Computed values

We ran GGA-PBEsol on Mo_3 on Si(100)-(2×1) fully terminated by H at one H per dimer atom (lowest-energy motif found, surface reactions not excluded) (remark: the same calculation in r2SCAN+rVV10 missed its lab check; an atom lies within the surface; includes the cost of raising sunken adatoms to the surface; it reacts with the surface, and a lower structure may well be missing) and found that its energy per atom to break the cluster up completely into isolated adatoms on the surface is 1.12 eV. When Al_5 on clean TiN(100) (putative global minimum, unreacted with the surface) is calculated with r2SCAN+rVV10 (remark: this method missed its lab check; a larger cell may hold a lower, longer shape), the energy per atom to break the cluster up completely into isolated adatoms on the surface is 0.57 eV, the E_(N−1) + E<sub>1</sub> − E<sub>N</sub> (adsorbed clusters and isolated adatom) is 0.43 eV, the energy per atom relative to the bulk metal is 0.33 eV, the E<sub>b</sub>/n relative to isolated gas-phase atoms (positive = bound) is 3.41 eV and the dissociation energy into adsorbed 3-atom and 2-atom clusters is 0.67 eV. We ran rev-vdW-DF2 on a 6-atom Sn cluster on α-cristobalite SiO2(101) with 4.9 single silanols per nm² (lowest form found, unreacted with the surface) (remark: the same calculation in r2SCAN+rVV10 missed its lab check) and found that its energy per atom to break the cluster up completely into isolated adatoms on the surface is 2.05 eV, its E_(N−1) + E<sub>1</sub> − E<sub>N</sub> (adsorbed clusters and isolated adatom) is 2.85 eV, its dissociation energy into adsorbed 4-atom and 2-atom clusters is 3.44 eV and its dissociation energy into adsorbed 3-atom and 3-atom clusters is 4.08 eV. We ran GGA-PBEsol on Sn_3 on clean Ta-terminated θ-TaN(0001) (putative global minimum, unreacted with the surface) (remark: the same calculation in r2SCAN+rVV10 missed its lab check) and found that its energy per atom to break the cluster up completely into isolated adatoms on the surface is 0.25 eV and its E_(N−1) + E<sub>1</sub> − E<sub>N</sub> (adsorbed clusters and isolated adatom) is 0.38 eV. We ran GGA-PBEsol on Ni2 on S-deficient monolayer MoS<sub>2</sub> (freestanding, one S vacancy per 16 top S sites) (putative global minimum, unreacted with the surface) (remark: the same calculation in r2SCAN+rVV10 missed its lab check; each separated part has a vacancy of its own; a cluster changed between flat and heaped in this method) and found that its energy per atom to break the cluster up completely into isolated adatoms on the surface is -0.39 eV and its E_(N−1) + E<sub>1</sub> − E<sub>N</sub> (adsorbed clusters and isolated adatom) is -0.78 eV. When the Cu cluster of 5 atoms on the hydroxylated α-Al<sub>2</sub>O<sub>3</sub>(0001) surface, with 15.3 bridging OH per nm² (putative global minimum, unreacted with the surface) is calculated with r2SCAN+rVV10 (remark: this method missed its lab check), the energy per atom to break the cluster up completely into isolated adatoms on the surface is 1.24 eV, the E_(N−1) + E<sub>1</sub> − E<sub>N</sub> (adsorbed clusters and isolated adatom) is 1.62 eV, the energy per atom relative to the bulk metal is 1.79 eV, the E<sub>b</sub>/n relative to isolated gas-phase atoms (positive = bound) is 2.35 eV and the dissociation energy into adsorbed 3-atom and 2-atom clusters is 1.83 eV. When a 6-atom Ag cluster on Cu(111) (lowest form found, unreacted with the surface) is calculated with RPBE (remark: the same calculation in r2SCAN+rVV10 missed its lab check; a larger cell may hold a lower, longer shape), the energy per atom to break the cluster up completely into isolated adatoms on the surface is 0.07 eV, the E_(N−1) + E<sub>1</sub> − E<sub>N</sub> (adsorbed clusters and isolated adatom) is 0.16 eV, the energy per atom relative to the bulk metal is 0.10 eV, the E<sub>b</sub>/n relative to isolated gas-phase atoms (positive = bound) is 1.92 eV, the dissociation energy into adsorbed 4-atom and 2-atom clusters is 0.29 eV and the dissociation energy into adsorbed 3-atom and 3-atom clusters is 0.42 eV. When antimony cluster containing 2 atoms, supported on ruthenium(0001) (putative global minimum, unreacted with the surface) is calculated with r2SCAN+rVV10 (remark: this method missed its lab check), the energy per atom to break the cluster up completely into isolated adatoms on the surface is 0.02 eV, the E_(N−1) + E<sub>1</sub> − E<sub>N</sub> (adsorbed clusters and isolated adatom) is 0.04 eV and the E<sub>b</sub>/n relative to isolated gas-phase atoms (positive = bound) is 4.73 eV. When a 4-atom Pt cluster on bare WC(0001), ending in W (lowest form found, unreacted with the surface) is calculated with RPBE (remark: the same calculation in r2SCAN+rVV10 missed its lab check; a larger cell may hold a lower, longer shape), the energy per atom to break the cluster up completely into isolated adatoms on the surface is 0.02 eV, the E_(N−1) + E<sub>1</sub> − E<sub>N</sub> (adsorbed clusters and isolated adatom) is 0.06 eV, the energy per atom relative to the bulk metal is -0.88 eV, the E<sub>b</sub>/n relative to isolated gas-phase atoms (positive = bound) is 5.71 eV and the dissociation energy into adsorbed 2-atom and 2-atom clusters is 0.20 eV.